DFT results

ωB97M-V//ωB97X-D3(BJ) gives the gas-phase dissociative electron attachment e⁻ + CoCp(CO)(NMe3) → Co(CO)(NMe3) + Cp⁻ (remark: not checked against measurements; a ground state's spin is unsure) a thermodynamic threshold (T = 0 K) of 1.18 eV. r2SCAN+rVV10//rev-vdW-DF2 gives Al(Me-amd)I2 adsorbed on Al-terminated Ni2Al3(10-11) (Me-amd: N,N'-dimethylacetamidinate) (remark: the same calculation in rev-vdW-DF2 missed its lab check; an adsorbate has partly split; some starts fell apart, so it may be short-lived) an adsorption energy (negative values indicate binding) of -2.83 eV and a formation energy with Al(s), CH4(g), NH3(g), HI(g) and H2(g) as reference species of -1.21 eV. HSE06 (relaxed in HSE06) gives F on O's site in amorphous In-Ga-Zn oxide (In:Ga:Zn = 2:3:1) (at an O site originally bonded to Ga at 1.91 Å, Zn at 1.95 Å, Zn at 1.98 Å, In at 2.20 Å) (remark: a learned potential made the glass; not checked against measurements; one site in one model; one of its charges may have a lower form; the ion has left its site, so it's more like an interstitial near a neutral vacancy; a lower form of another sort isn't counted) a transition level (+/-) below Ec of -0.45 eV. DFT-HSE06 gives an adatom of Al on free-standing monolayer antimonene (buckled honeycomb) (remark: such values missed their lab check) a donor level (+/0) above Ev of 0.17 eV, a donor level (+/0) below Ec of 1.63 eV, an ε(+1/0) vs. vacuum of -5.07 eV, an acceptor level (0/-) above Ev of 1.33 eV, an acceptor level (0/-) below Ec of 0.48 eV and an ε(0/-1) vs. vacuum of -3.92 eV. r2SCAN+rVV10 predicts that the band of the C-C stretch of CH3 bonded to C (mixed with the rock of CH3 bonded to C; N-C stretch of CH3 bonded to N; the higher in wavenumber of 2 such; one mode per cell) at the reacting site after the step (O)2Hf(NEtMe)2* + H2O → (O)2Hf(NEtMe)(OH)* + HNEtMe (earlier: Hf(NEtMe)4 binds at O-H and loses NEtMe as HNEtMe, then the grafted group loses NEtMe as HNEtMe to another O-H) on a-SiO2 (4.1 OH/nm²) (cell covering 1.5 square nanometres) (remark: one small patch, and a learned potential made the glass; the product may have lower forms) has a bond length averaged over the stretching bonds of 1.524 Å, a bond-parallel Cartesian force constant k∥ between the two bonded atoms of 17.8 eV/Å² and a share of the assigned vibration in the band of 21 %. r2SCAN + T-matrix and Boltzmann transport predicts that Cr on Ge's site in diamond-cubic Ge (Fd-3m) (neutral, 2 unpaired electrons, 1e20 defects/cm³) (remark: this method missed its lab check; leaves out scattering by the defect's spin or reorientation) has a kL (T = 200 K) of 53.3 W m⁻¹ K⁻¹, a kL (T = 400 K) of 29.9 W m⁻¹ K⁻¹ and a kL (T = 600 K) of 20.9 W m⁻¹ K⁻¹. RPBE gives Nb_2 adsorbed on the (2×2) O(hcp)/Ru(0001) surface at 0.25 ML O coverage (lowest-energy configuration found, surface reaction allowed) (remark: the same calculation in r2SCAN+rVV10 missed its lab check; it reacts with the surface, and a lower structure may well be missing) a cluster binding energy per atom vs. separated adatoms on the surface (positive = bound) of 0.67 eV, a ΔE per atom relative to bulk metal of -1.55 eV and an Eb = (E_slab + n E_atom − E_cluster/slab)/n of 7.94 eV. harmonic transition-state theory on RPBE//rev-vdW-DF2 gives H transfer to the surface (Si2H6* → SiH3SiH2* + H*) on the Si-terminated Mo3Si(110) slab with a preadsorbed F layer of 17.7 atoms nm⁻² (1.35 nm² of surface per periodic cell) (remark: the surface itself rearranges; the layer rearranges into a higher form than its reference, and a lower one may exist) a log10(sr) at 300 °C, with sr the reactive sticking coefficient without blocking by the layer of -35.1.